First-principles data

Compound  Symmetry  System  Functional  Remark  Result
corundum aluminium oxide  -  migration of the tungsten interstitial, q=+2, unpaired electrons: 2  DFT (r2SCAN)  1 of the search's elastic bands or relaxations gave no result, which could hide a lower path; this method missed its lab check  E<sub>mig</sub> for diffusion along [0 0 1] 3.85 eV
3C-carborundum  -  migration of the fluorine interstitial, q=-1  hybrid DFT (HSE06)  At the lowest form or the saddle a carrier is only weakly bound, and spreads over much of the supercell; At the highest saddle the closed shell isn't the lowest electronic state  E<sub>m</sub> (3D) 3.00 eV
HfO2  P21/c  H migration by the interstitial mechanism, monoclinic, charge +1  hybrid DFT (HSE06)  -  2D migration barrier in the (1 0 0) plane 0.53 eV